crystal & space group & case & method & remark & work function [eV] \\
\hline
Al₃CoTa₂ (101̄0) & P6₃/mmc & 13.2 Å film & r²SCAN & - & 4.1 \\
Ti3Fe2Pd & P4/mmm & (110) surface, 8.1 Å film & r²SCAN & - & 4.3 \\
Ba2PdGe & - & (11-20) film, about 9 Å thick (on the ordered crystal's own axes), with Pt for the outermost Pd & GAM & - & 2.7 \\
Al₂ScSi₂ (0001) & P3̄m1 & 12.3 Å film & PBEsol & - & 4.2 \\
HfPt₂Si₂ (100) & I4/mmm & 3.9 Å film & PBEsol & - & 4.7 \\
TiRuRhZn & F-43m & (110) surface, 4.3 Å film & HSE06 & - & 4.5 \\
AlCo₂CuPt₄ (010) & Cm & 4.1 Å film & PBEsol & - & 5.0 \\
alpha′-Ag3In & Pm-3m & (311) surface, 3.7 Å film & WC & - & 4.1 \\
CoFe₅Ni₄ & - & film, in (110) orientation,, about 8 Å thick ({310} on the underlying tetragonal axes) & rev-vdW-DF2 & - & 4.5 \\
Mn₃Si (100) & Pmmn & 4.1 Å film & HISS & doubtful & 4.3 \\
CoFeMnNi (112̄0) & P3m1 & 6.1 Å film & r²SCAN & doubtful & 3.8 \\
AsC₂PTi₄ (112̄0) & P6̄m2 & 7.8 Å film & HSE06 & - & 4.3 \\
InLa₂Pd₆ (101̄1) & P3̄m1 & 7.7 Å film & PBEsol & - & 3.0 \\
CuFePd₃ (001) & Cmcm & 7.7 Å film & PBEsol & - & 4.9 \\
Mo₃NbW (110) & I4mm & 8.9 Å film & r²SCAN & - & 4.5 \\
YZr2Ga & Cmcm & (001) surface, 8.3 Å film & r²SCAN & - & 3.3 \\
B₂CNi₂Y (100) & I4/mmm & 5.3 Å film & r²SCAN & - & 4.0 \\
ZrRu2Si2 & I4/mmm & (100) surface, 8.1 Å film & HISS & - & 5.0 \\
Au₄In₂Sb (112̄0) & R3̄m & 7.2 Å film & HSE06 & - & 4.4 \\
LaMg₅Y₂ (100) & I4/mmm & 5.3 Å film & r²SCAN & - & 3.4 \\
SnTi₂V & - & film, in (110) orientation,, about 12 Å thick (on the ordered crystal's own axes), with Ge for the outermost Sn & BEEF-vdW & doubtful: the cells may be in different spin or electronic states, so their differences needn't come from the stated change & 4.3 \\
Si₂TaZr₃ (110) & Fmm2 & 4.5 Å film & rMS-RPBEl & - & 3.5 \\
Ta₈Zn & - & film, in (110) orientation,, about 14 Å thick, with Ti for the outermost Ta & HSE06 & doubtful & 3.8 \\
Au₃Co₂Ti₃ (101̄0) & P6̄2m & 5.9 Å film & LDA & - & 4.3 \\
Ir5Rh & Amm2 & (110) surface, 6.9 Å film & PBEsol & - & 5.3 \\
Au₃InSb₂ (100) & I4/mmm & 5.9 Å film & r2SCAN+SOC & - & 4.6 \\
CuIrTi₄ & - & film, in (110) orientation,, about 8 Å thick & r²SCAN & - & 4.1 \\
LaPdAgSn2 & P4/nmm & (100) surface, 6.8 Å film & r2SCAN+SOC & - & 3.9 \\
IrNi₅Zn₆ (010) & Cmmm & 18.3 Å film & r²SCAN & - & 4.8 \\
CoCu₃ (010) & C2/m & 7.4 Å film & HISS & - & 4.2 \\
Hf₂PdSi₂ (100) & Immm & 5.7 Å film & r²SCAN & - & 4.1 \\
PdCrO4 & I41md & (100) surface, 9.5 Å film & PBEsol & - & 6.0 \\